First-principles data

Q: What does r2SCAN give for Mn3Ga2Si4 (space group Cmcm)?
A: The incompressibility is 126 GPa.

Q: What does r2SCAN give for EuYBiAuO6 (space group P-1)?
A: The incompressibility is 122 GPa.

Task: estimate the r2SCAN+U result for MnFe3O2(PO4)2 (space group C2).
Answer: incompressibility 151 GPa

Q: What does r2SCAN give for TiTaS6 (space group P-1)?
A: The incompressibility is 32 GPa.

Q: What does r2SCAN give for Lu4TiN5 (space group I4/m)?
A: The incompressibility is 202 GPa.

Q: What does r2SCAN give for Fe6CoIrPt (space group P-3m1)?
A: The incompressibility is 206 GPa.

Q: What does r2SCAN give for Ba(IO3)2 (space group P-3)?
A: The incompressibility is 26 GPa.

Q: What does r2SCAN+U give for LiMo2O4 (space group Cc)?
A: The incompressibility is 91 GPa.

Q: What does r2SCAN give for germanium disulphide (space group Fd-3m)?
A: The incompressibility is 60 GPa.
Experimentally, GeS2 (amorphous) has a bulk modulus of 13.5 GPa.

Task: estimate the r2SCAN result for MgMnN2 (space group Pnma).
Answer: incompressibility 157 GPa

Q: What does r2SCAN give for MnCoNi2Al2 (space group P4/mmm)?
A: The incompressibility is 169 GPa.

Q: What does r2SCAN give for Mn3Ir (space group P63/mmc)?
A: The incompressibility is 136 GPa.